Calculated properties

Within DFT (r2SCAN), a neutral Mo vacancy (site 2 of 2) in WMo3N4 (P-3m1) (32-atom cell, from the pure elements) is found to have a formation energy E_f of -0.08 eV.
Within DFT-LDA, Cu₅Ca (P6/mmm) is found to have an electronic density of states near the Fermi level (within about 0.4 eV) of 0.395 states/eV per atom.
Within DFT (PBEsol), a 2D sheet of Mo₂SSe₃ (Pmn2₁) (1 layer) (remark: doubtful) is found to have an E_vac − E_CBM of 4.09 eV.
K substituting for Ba in Ba2CaIrO6 (Fm-3m) (1 in 6) was studied in DFT-LDA (remark: doubtful), where its electronic density of states near the Fermi level (within about 0.4 eV) equals 0.609 states/eV per atom.